| compound | space group | theory | result |
|---|---|---|---|
| ErNi4As2 | P42/mnm, no. 136 | r2SCAN meta-GGA | Er 5d projected DOS at the Fermi level (states/eV per Er atom) 0.48; Ni 3d projected DOS at the Fermi level (states/eV per Ni atom) 0.83; As 4s projected DOS at the Fermi level (states/eV per As atom) 0.021; As 4p projected DOS at the Fermi level (states/eV per As atom) 0.36 |
| Hf4TiZn3 | P4/mmm, no. 123 | r2SCAN meta-GGA | Hf 5d projected DOS at the Fermi level (states/eV per Hf atom) 0.80; Ti 3d projected DOS at the Fermi level (states/eV per Ti atom) 1.03; Zn 3d projected DOS at the Fermi level (states/eV per Zn atom) 0.013 |
| Pt9ZnGa2 | P4/mmm, no. 123 | r2SCAN meta-GGA | Pt 5d projected DOS at the Fermi level (states/eV per Pt atom) 0.82; Zn 3d projected DOS at the Fermi level (states/eV per Zn atom) 0.015; Ga 4s projected DOS at the Fermi level (states/eV per Ga atom) 0.18; Ga 4p projected DOS at the Fermi level (states/eV per Ga atom) 0.12 |
| Mg6PdSn2 | P-62m, no. 189 | r2SCAN meta-GGA | Pd 4d projected DOS at the Fermi level (states/eV per Pd atom) 0.060; Sn 5s projected DOS at the Fermi level (states/eV per Sn atom) 0.029; Sn 5p projected DOS at the Fermi level (states/eV per Sn atom) 0.62 |
| Mg5AuGa2 | Pbam, no. 55 | r2SCAN meta-GGA | Au 5d projected DOS at the Fermi level (states/eV per Au atom) 0.044; Ga 4s projected DOS at the Fermi level (states/eV per Ga atom) 0.070; Ga 4p projected DOS at the Fermi level (states/eV per Ga atom) 0.62 |
| Y4MgRu3 | P4/mmm | r2SCAN meta-GGA | Y 4d projected DOS at the Fermi level (states/eV per Y atom) 0.46; Ru 4d projected DOS at the Fermi level (states/eV per Ru atom) 0.38 |
| LaScSe2 | R-3m, no. 166 | r2SCAN meta-GGA | La 5d projected DOS at the Fermi level (states/eV per La atom) 0.80; La 4f projected DOS at the Fermi level (states/eV per La atom) 0.22; Sc 3d projected DOS at the Fermi level (states/eV per Sc atom) 0.94; Se 4p projected DOS at the Fermi level (states/eV per Se atom) 0.066 |
| Ta4Pd3S16 | C2/m | r²SCAN+rVV10 | Pd 4d projected DOS at the Fermi level (states/eV per Pd atom) 0.067; Ta 5d projected DOS at the Fermi level (states/eV per Ta atom) 0.22; S 3p projected DOS at the Fermi level (states/eV per S atom) 0.084 |
| Y2MgZn4Ga3 | P-4m2, no. 115 | r2SCAN meta-GGA | Y 4d projected DOS at the Fermi level (states/eV per Y atom) 0.67; Zn 3d projected DOS at the Fermi level (states/eV per Zn atom) 0.010; Ga 4s projected DOS at the Fermi level (states/eV per Ga atom) 0.019; Ga 4p projected DOS at the Fermi level (states/eV per Ga atom) 0.27 |
| CuAu3ZnGa | P21/m, no. 11 | r2SCAN meta-GGA | Cu 3d projected DOS at the Fermi level (states/eV per Cu atom) 0.074; Au 5d projected DOS at the Fermi level (states/eV per Au atom) 0.065; Zn 3d projected DOS at the Fermi level (states/eV per Zn atom) 0.007; Ga 4s projected DOS at the Fermi level (states/eV per Ga atom) 0.12; Ga 4p projected DOS at the Fermi level (states/eV per Ga atom) 0.35 |
| Y2Pd4GaAl3 | P-4m2 | r2SCAN meta-GGA | Y 4d projected DOS at the Fermi level (states/eV per Y atom) 1.00; Pd 4d projected DOS at the Fermi level (states/eV per Pd atom) 0.26; Ga 4s projected DOS at the Fermi level (states/eV per Ga atom) 0.034; Ga 4p projected DOS at the Fermi level (states/eV per Ga atom) 0.55; Al 3p projected DOS at the Fermi level (states/eV per Al atom) 0.58 |
| Mg6HgPb2 | P-62m | r2SCAN meta-GGA | Hg 5d projected DOS at the Fermi level (states/eV per Hg atom) 0.005; Pb 6s projected DOS at the Fermi level (states/eV per Pb atom) 0.021; Pb 6p projected DOS at the Fermi level (states/eV per Pb atom) 0.38 |
| La6NiRhIn2 | P-1, no. 2 | r2SCAN meta-GGA | La 5d projected DOS at the Fermi level (states/eV per La atom) 0.80; La 4f projected DOS at the Fermi level (states/eV per La atom) 0.10; Ni 3d projected DOS at the Fermi level (states/eV per Ni atom) 0.12; Rh 4d projected DOS at the Fermi level (states/eV per Rh atom) 0.15; In 5s projected DOS at the Fermi level (states/eV per In atom) 0.012; In 5p projected DOS at the Fermi level (states/eV per In atom) 0.59 |
| YNi12B6 | R-3m, no. 166 | r2SCAN meta-GGA | Y 4d projected DOS at the Fermi level (states/eV per Y atom) 0.39; Ni 3d projected DOS at the Fermi level (states/eV per Ni atom) 0.51; B 2p projected DOS at the Fermi level (states/eV per B atom) 0.27 |
| In3Ga3Sn | P63/m, no. 176 | r2SCAN meta-GGA | In 5s projected DOS at the Fermi level (states/eV per In atom) 0.13; In 5p projected DOS at the Fermi level (states/eV per In atom) 0.25; Ga 4s projected DOS at the Fermi level (states/eV per Ga atom) 0.11; Ga 4p projected DOS at the Fermi level (states/eV per Ga atom) 0.34; Sn 5s projected DOS at the Fermi level (states/eV per Sn atom) 0.086; Sn 5p projected DOS at the Fermi level (states/eV per Sn atom) 0.39 |
| Cr2Pd9Bi | P4/mmm, no. 123 | r2SCAN meta-GGA | Cr 3d projected DOS at the Fermi level (states/eV per Cr atom) 1.47; Pd 4d projected DOS at the Fermi level (states/eV per Pd atom) 0.85; Bi 6s projected DOS at the Fermi level (states/eV per Bi atom) 0.051; Bi 6p projected DOS at the Fermi level (states/eV per Bi atom) 0.46 |
| V6Mo5Ni | Immm, no. 71 | r2SCAN meta-GGA | V 3d projected DOS at the Fermi level (states/eV per V atom) 0.55; Mo 4d projected DOS at the Fermi level (states/eV per Mo atom) 0.38; Ni 3d projected DOS at the Fermi level (states/eV per Ni atom) 0.61 |
| Y4AlGe8 | Pmm2, no. 25 | r2SCAN meta-GGA | Y 4d projected DOS at the Fermi level (states/eV per Y atom) 0.37; Al 3p projected DOS at the Fermi level (states/eV per Al atom) 0.091; Ge 4s projected DOS at the Fermi level (states/eV per Ge atom) 0.029; Ge 4p projected DOS at the Fermi level (states/eV per Ge atom) 0.19 |
| Ti4CuSnN2 | P-6m2, no. 187 | r2SCAN meta-GGA | Ti 3d projected DOS at the Fermi level (states/eV per Ti atom) 0.58; Cu 3d projected DOS at the Fermi level (states/eV per Cu atom) 0.13; Sn 5s projected DOS at the Fermi level (states/eV per Sn atom) 0.011; Sn 5p projected DOS at the Fermi level (states/eV per Sn atom) 0.062; N 2p projected DOS at the Fermi level (states/eV per N atom) 0.038 |
| LaPd3Sb2 | C2/m, no. 12 | r2SCAN meta-GGA | La 5d projected DOS at the Fermi level (states/eV per La atom) 0.52; La 4f projected DOS at the Fermi level (states/eV per La atom) 0.076; Pd 4d projected DOS at the Fermi level (states/eV per Pd atom) 0.26; Sb 5s projected DOS at the Fermi level (states/eV per Sb atom) 0.021; Sb 5p projected DOS at the Fermi level (states/eV per Sb atom) 0.38 |
| MnPd6Cu2 | C2/m, no. 12 | r2SCAN meta-GGA | Mn 3d projected DOS at the Fermi level (states/eV per Mn atom) 0.11; Pd 4d projected DOS at the Fermi level (states/eV per Pd atom) 0.67; Cu 3d projected DOS at the Fermi level (states/eV per Cu atom) 0.23 |
| Pr2Fe2Si2C | C2/m, no. 12 | r2SCAN meta-GGA | Pr 5d projected DOS at the Fermi level (states/eV per Pr atom) 0.30; Fe 3d projected DOS at the Fermi level (states/eV per Fe atom) 0.45; Si 3p projected DOS at the Fermi level (states/eV per Si atom) 0.13; C 2p projected DOS at the Fermi level (states/eV per C atom) 0.057 |
| Ni14CuIn | Amm2, no. 38 | r2SCAN meta-GGA | Ni 3d projected DOS at the Fermi level (states/eV per Ni atom) 1.13; Cu 3d projected DOS at the Fermi level (states/eV per Cu atom) 0.16; In 5s projected DOS at the Fermi level (states/eV per In atom) 0.094; In 5p projected DOS at the Fermi level (states/eV per In atom) 0.24 |
| Ba8Rh3S | R-3m | r²SCAN+rVV10 | Ba 5d projected DOS at the Fermi level (states/eV per Ba atom) 0.51; Rh 4d projected DOS at the Fermi level (states/eV per Rh atom) 0.090; S 3p projected DOS at the Fermi level (states/eV per S atom) 0.14 |